lanthanum-doped tetragonal ZrO$_{2}$ (space group P42/nmc) with La on 12.5% of its cation sites and compensating vacancies on 3.12% of its O sites (polar-phase (111) in-plane lattice, ε$_{∥}$ = -2%, this phase in its lowest-energy epitaxial orientation, single quasirandom Zr$_{28}$La$_{4}$O$_{62}$ supercell) was studied in r2SCAN (remark: the same calculation in r2SCAN+rVV10 missed its lab check; the tetragonal cell is distorted, and is tetragonal only on average), where its energy relative to the antipolar Pbca film equals -49.6 meV per formula unit.